Computed values

| compound | symmetry | system | observed | method | remark | result |
|---|---|---|---|---|---|---|
| α-cesium lead bromide | - | - | - | HSEsol | - | magnetic moment per atom 0.0 μ_B/atom |
| spinel Li2MnCl4 | - | - | - | r2SCANh | - | r²SCANh bandgap E_g 5.40 eV; ΔE_g (smallest vertical gap minus band gap, r²SCANh) 0.00 eV |
| IrAsTe | P213 | - | - | r2SCAN+rVV10, averaged at 300 K | - | avg. m_h* 0.36 mₑ |
| BaFeAlSe4 | P-1 | - | - | r2SCAN+rVV10 | - | E_form -1.2 eV/atom |
| Ag4P2O7 | C2 | - | Ag4P2O7 (phase not stated): formation enthalpy = -1896.3 kJ/mol | the learned potential PET-MAD, at its own relaxed structure and not DFT's | - | volume V after geometry optimisation with a machine-learned force field 13.81 Å^3/atom; formation energy ΔE_f with structures relaxed and evaluated by a machine-learned interatomic potential -1.400 eV/atom; formation energy with respect to competing phases, with relaxations and energies from the same ML interatomic potential 10 meV atom⁻¹ |
| vanadium diarsenide | C2/m | - | - | DFT-r2SCAN | - | bulk modulus K 129 GPa |
| Sr4Ta2O9 | P321 | - | - | DFT-HSE06 | without LO-TO splitting | top zone-centre optical mode 831 cm⁻¹ |
| SrCrCl4 | I4/mcm | double counting: following, kelvin: 600 | - | PBEsol+DMFT at 600 K, paramagnetic | - | largest long-lived local moment along one axis in paramagnetic DMFT 4.0 Bohr magnetons; largest equal-time local moment ⟨m_z²⟩^(1/2) from dynamical mean-field theory (DMFT) 4.03 Bohr magnetons |
| Sr2MnCrO6 | P4/mmm | - | - | r2SCAN+U | - | E_form -2.6 eV/atom |
| LiCo2TeO6 | R3 | - | - | the learned potential PET-OMATPES, at its own relaxed structure and not DFT's | - | volume V after geometry optimisation with a machine-learned force field 9.98 Å^3/atom; formation energy ΔE_f with structures relaxed and evaluated by a machine-learned interatomic potential -1.407 eV/atom; formation energy with respect to competing phases, with relaxations and energies from the same ML interatomic potential 8 meV atom⁻¹ |
| Ca12Mg2Cu5 | Imm2 | - | - | DFT-r2SCAN | - | D_calc 2.42 g/cc; signed distance to the hull of all other phases (positive above) 66 meV atom⁻¹; cohesive energy (E_coh) 2.54 eV/atom; D(E_F) 0.86 per eV per atom |
| BaMn2O3 | Immm | start: r²SCAN | - | G0W0 from r2SCAN | - | QP gap E_g from r2SCAN-based G0W0 2.33 eV; minimum spin-conserving direct band gap (r2SCAN+G0W0) 2.61 eV; spin splitting of the conduction band edge (r2SCAN+G0W0) 0.00 eV; valence band edge spin splitting (G0W0 on r2SCAN) 0.00 eV |